ωB97M-V/SMD//B3LYP-D4 gives Sn(OH)F<sub>2</sub>-OSn(OH)<sub>3</sub> (SnO<sub>2</sub> cluster model) + HF + H<sub>3</sub>O⁺ at TS1 of aqueous Sn-O bond cleavage (3 further explicit waters, etchant at 1 mol/L, its parts already together, a path on which the metal first binds the new group; at this point: Sn-F forms and H transfer) (remark: the vibrations don't confirm a saddle) a Wiberg bond order between the central Sn and the leaving O of 0.41, an intrinsic atomic orbital (IAO) charge on the Sn center of 2.09 e and an IAO charge on the leaving O of -0.85 e.
ωB97M-V/SMD//B3LYP-D4 gives intermediate 2 of the Sn(OH)<sub>3</sub>-OSn(OH)<sub>3</sub> + HF<sub>2</sub>⁻ reaction in water (Sn–O scission, cluster model of SnO<sub>2</sub>) (2 further explicit waters, etchant at 1 mol/L, a path on which the metal first binds the new group; at this point: with the bond whole and a new group other than water on the metal) a Wiberg bond order between the central Sn and the leaving O of 0.37, an intrinsic atomic orbital (IAO) charge on the Sn center of 2.02 e and an IAO charge on the leaving O of -0.86 e.
ωB97M-V/SMD//B3LYP-D4 predicts that the second transition state in the aqueous cleavage of the Sn-O bond of Sn(OH)3-OSn(OH)3 (a cluster model of SnO2) by NH2OH (by its O) (3 further explicit waters, etchant at 1 mol/L, a path on which the metal first binds the new group; at this point: Sn-O breaks) has a Wiberg bond order between the central Sn and the leaving O of 0.03, an intrinsic atomic orbital (IAO) charge on the Sn center of 1.96 e and an IAO charge on the leaving O of -0.89 e.